{"formula": "Rb2TaNbO6", "sg": "R3m, No. 160", "case": "on the lattice of K2TaNbO6", "xc": "DFT (LDA)", "theoretical minimum direct energy gap [eV]": 1.859}
{"formula": "Rb2CdF2Cl2", "sg": "I4/mmm", "case": "at 3 GPa", "xc": "DFT-PBEsol", "theoretical minimum direct energy gap [eV]": 4.188}
{"formula": "Ga6AlSb7", "sg": "R3m, No. 160", "xc": "DFT-r2SCAN", "theoretical minimum direct energy gap [eV]": 0.500}
{"formula": "SrI2", "sg": "R-3m, No. 166", "xc": "HSE06+D3", "theoretical minimum direct energy gap [eV]": 4.978}
{"formula": "SbSeO", "sg": "I4/mmm, No. 139", "case": "on the lattice of BiSeO", "xc": "DFT-HSE06", "remark": "doubtful", "theoretical minimum direct energy gap [eV]": 0.784}
{"formula": "ScAlN2", "sg": "C2/m, No. 12", "xc": "mBJ", "theoretical minimum direct energy gap [eV]": 3.598}
{"formula": "SrZnAsH", "sg": "P3m1, No. 156", "xc": "GW (G0W0 from HSE06)", "theoretical minimum direct energy gap [eV]": 2.525}
{"formula": "Ba4Se3Te", "sg": "I4/mmm, No. 139", "xc": "DFT-PBEsol", "theoretical minimum direct energy gap [eV]": 1.691}